An As-on-Ge substitution (AsGe) (5-fold site) in Pd4La3Ge4 (C2/m) (1 in 12) was studied in HSE06 (remark: doubtful: it includes the strain energy of another functional's geometry), where its substitution energy E_sub equals -0.53 eV.
Within PBEsol, a neutral Si-site vacancy (VSi) in Ba3SiO (Imma) (30-atom cell, from the pure elements) (remark: doubtful) is found to have a formation energy E_f of 2.03 eV.
Within HSE06, Ga4AlPSb4 (R3m) is found to have a N(E) within ~0.2 eV of E_F of 0.021 states/eV per atom.
Within HSE06, GaAlInBP4 (Pm) is found to have a volume of 19.3 A^3/atom.
Within HSEsol, SnGa3Pd (P21/m) is found to have a N(E) within ~0.2 eV of E_F of 0.280 states/eV per atom.
A neutral Ru-site vacancy (VRu) (site 1 of 4) in Rh2Ru4NbTa (Pmm2) (32-atom cell) was studied in r²SCAN, where its average outward breathing displacement of the defect's nearest neighbours equals -0.019 Å and its largest host-atom relaxation distance equals 0.037 Å.
Within PET-MAD-S 1.6 (machine-learned potential), Ir2HfSc(110) (P4/mmm) (8.8 Å film) is found to have an E_surf of 2.00 J/m2.
Ni2Re3Mn3Y4Si8 (I-42m) was studied in PBEsol, where its N(E) within ~0.4 eV of E_F equals 0.678 states/eV per atom, its spin polarisation near the Fermi level equals 5.60 %, its max. atomic spin moment m_s equals 2.401 μ_B and its enthalpy of mixing ΔH_mix from the P-4m2 end members Y2Mn3NiSi4 and Y2Re3NiSi4 equals 9.205 meV atom⁻¹.
Cu2IrMg4(0001) (R-3m) (7.0 Å film) was studied in TASK, where its N(E) within ~0.2 eV of E_F equals 0.570 states/eV per atom.
Pb substituting for Ge in D019 Fe3Ge (P63/mmc) (25% Pb) was studied in LDA, where its N(E) within ~0.4 eV of E_F equals 0.763 states/eV per atom, its spin polarisation near the Fermi level equals -30.14 %, its net spin magnetisation per cell equals 26.4 μ_B and its max. atomic spin moment m_s equals 2.295 μ_B.
Within DD-RSH-CAM, HgSrO2 (R-3m) is found to have a calculated E_g of 5.40 eV.
Within r²SCAN, Ni3Sn-type AlLa3 is found to have a N(E) within ~0.2 eV of E_F of 1.079 states/eV per atom.
Within AM05, a neutral La vacancy (12-fold site) in La2Pt3Zn2 (P21/m) (28-atom cell, from the pure elements) (remark: doubtful: it includes the strain energy of another functional's geometry) is found to have a formation energy E_f of 4.03 eV.
PdCo4Se8 (I-4m2) was studied in HSE06, where its N(E) within ~0.4 eV of E_F equals 0.331 states/eV per atom.
A neutral Sb antisite on the Br site (SbBr) in SrCsSbBr6 (P312) (27-atom cell) was studied in r²SCAN, where its calculated maximum gap around the Fermi energy equals 1.556 eV and its calculated energy of the lowest unoccupied state relative to the highest occupied state equals 1.556 eV.
Au8Ir(110) (I4/mmm) (12.2 Å film) was studied in r²SCAN, where its work function Φ equals 5.12 eV.